Simulation summary

r²SCAN gives O6Ti3V in No. 148 a largest atomic magnetic moment of 1.79 μB, a J_s of 0.11 T, a magnitude of the spin polarisation P at the Fermi energy of 100 % and an E(lowest non-FM order) − E(FM) of 27 meV per magnetic atom.

HSE06 gives LiZnScO3 in Pnma a calculated bandgap of 4.87 eV.